Simulation summary

tetragonal Rb5OI2Br [P4mm, no. 99] by r²SCAN+rVV10 => calculated density 3.57 g/cm^3, energy relative to the most stable decomposition products 23 meV atom⁻¹, cohesive energy (E_coh) 2.85 eV/atom
monoclinic CuCrZrSe4 [Cm, no. 8] by r²SCAN+rVV10 => calculated density 6.06 g/cm^3, energy relative to the most stable decomposition products 56 meV atom⁻¹, cohesive energy (E_coh) 4.49 eV/atom
orthorhombic LiSrIr [Pnma, no. 62] by r²SCAN => calculated density 7.73 g/cm^3, energy relative to the most stable decomposition products 261 meV atom⁻¹, cohesive energy (E_coh) 3.51 eV/atom, total DOS at the Fermi energy 0.08 per eV per atom
rhombohedral PCl17 [R3, no. 146] by r²SCAN+D4 => calculated density 2.13 g/cm^3, energy relative to the most stable decomposition products -9 meV atom⁻¹
monoclinic Ni12Fe7O24 [C2/m, no. 12] by r²SCAN+U => calculated density 5.66 g/cm^3, energy relative to the most stable decomposition products 23 meV atom⁻¹, total DOS at the Fermi energy 0.20 per eV per atom
tetragonal ThIrPtSi2 [P4/nmm, no. 129] by r²SCAN => calculated density 12.81 g/cm^3, energy relative to the most stable decomposition products -29 meV atom⁻¹, cohesive energy (E_coh) 6.82 eV/atom, total DOS at the Fermi energy 0.28 per eV per atom
trigonal KSb(AsO4)2 [P-3m1, no. 164] by PBE => calculated density 3.45 g/cm^3, energy relative to the most stable decomposition products 80 meV atom⁻¹, cohesive energy (E_coh) 4.14 eV/atom
rhombohedral ScRhS3 [R-3, no. 148] by r²SCAN => calculated density 4.11 g/cm^3, cohesive energy (E_coh) 5.03 eV/atom
cubic Ag3VS4 [P-43m, no. 215] by r²SCAN+rVV10 => calculated density 4.02 g/cm^3, energy relative to the most stable decomposition products 52 meV atom⁻¹, cohesive energy (E_coh) 3.76 eV/atom
cubic K2TlBi [Fm-3m, no. 225] by PBE => calculated density 5.36 g/cm^3, energy relative to the most stable decomposition products 58 meV atom⁻¹, cohesive energy (E_coh) 1.81 eV/atom
tetragonal Cu2AuVS4 [P-42m, no. 111] by r²SCAN => calculated density 4.96 g/cm^3, energy relative to the most stable decomposition products 45 meV atom⁻¹, cohesive energy (E_coh) 4.05 eV/atom
orthorhombic AcCdInO4 [Pnma, no. 62] by r²SCAN => calculated density 8.58 g/cm^3, energy relative to the most stable decomposition products 80 meV atom⁻¹, cohesive energy (E_coh) 4.89 eV/atom
orthorhombic LiFe2O2N [Cmc21, no. 36] by PBE => calculated density 3.98 g/cm^3, energy relative to the most stable decomposition products 200 meV atom⁻¹, cohesive energy (E_coh) 4.78 eV/atom
monoclinic TcO(SO4) [C2/c, no. 15] by r²SCAN => calculated density 4.13 g/cm^3, energy relative to the most stable decomposition products 30 meV atom⁻¹, cohesive energy (E_coh) 4.76 eV/atom
rhombohedral LiFeF6 [R-3, no. 148] by r²SCAN+U => calculated density 3.26 g/cm^3, energy relative to the most stable decomposition products -45 meV atom⁻¹
orthorhombic Sr2AuN [Cmcm, no. 63] by r²SCAN => calculated density 6.82 g/cm^3, energy relative to the most stable decomposition products 0 meV atom⁻¹, cohesive energy (E_coh) 3.70 eV/atom, total DOS at the Fermi energy 0.082 per eV per atom
tetragonal PaGe2Si [P4/mmm, no. 123] by r²SCAN => calculated density 9.01 g/cm^3, energy relative to the most stable decomposition products 35 meV atom⁻¹, cohesive energy (E_coh) 5.07 eV/atom, total DOS at the Fermi energy 0.59 per eV per atom
LiZrSe2Cl [P-3m1] by r²SCAN+rVV10 => calculated density 4.13 g/cm^3, energy relative to the most stable decomposition products 38 meV atom⁻¹, cohesive energy (E_coh) 4.62 eV/atom
rhombohedral MgZn2P2 [R3m, no. 160] by r²SCAN+rVV10 => calculated density 3.78 g/cm^3, cohesive energy (E_coh) 2.89 eV/atom
BaCu2Cd(CN)4 [P4/mmm] by r²SCAN => calculated density 3.35 g/cm^3, energy relative to the most stable decomposition products 274 meV atom⁻¹, cohesive energy (E_coh) 5.09 eV/atom, total DOS at the Fermi energy 0.04 per eV per atom
orthorhombic CoO2 [Pbcn, no. 60] by r²SCAN => calculated density 6.01 g/cm^3, energy relative to the most stable decomposition products 19 meV atom⁻¹, cohesive energy (E_coh) 4.57 eV/atom, total DOS at the Fermi energy 0.18 per eV per atom
orthorhombic Y2Cu2BeSi3 [Amm2, no. 38] by r²SCAN => calculated density 5.08 g/cm^3, energy relative to the most stable decomposition products 4 meV atom⁻¹, cohesive energy (E_coh) 4.89 eV/atom, total DOS at the Fermi energy 0.27 per eV per atom
rutile MnF2 [P42/mnm, no. 136] by r²SCAN+rVV10 => calculated density 4.00 g/cm^3, energy relative to the most stable decomposition products -159 meV atom⁻¹, cohesive energy (E_coh) 4.65 eV/atom; vs measured: density 3.98 g/cm³ (given as specific gravity), cohesive energy 294 kcal/mol, or 4.25 eV per atom (total bonding energy per mole of formula units)
cubic Ca3Fe2Ge3O12 [Ia-3d, no. 230] by r²SCAN+U => calculated density 4.54 g/cm^3, energy relative to the most stable decomposition products -48 meV atom⁻¹